[DFT-PBEsol] Nb in Im3̄m, rhenium replacing niobium at the pure edge (1/2)⟨111⟩ dislocation, Burgers vector 1/2⟨111⟩, line along ⟨112⟩, glide plane (110), one defect per 8.0 Å of line: distance from Re to its nearest atom (in the bulk) = 2.78 Å, Löwdin charge of Re (in the bulk) = 0.16 e